Calculated properties

At the derived from HSE06, and from the study of self-trapping (r2SCAN, with the carrier's self-interaction removed), with any spin-orbit correction level, B1 magnesium oxide shows a computed bandgap with any SOC correction, minus the depth of the hole polaron level of 5.42 eV. At the GGA-PBEsol level, cubic V6GeSi (201) (Pm-3) shows an E_vac − EF of 4.38 eV.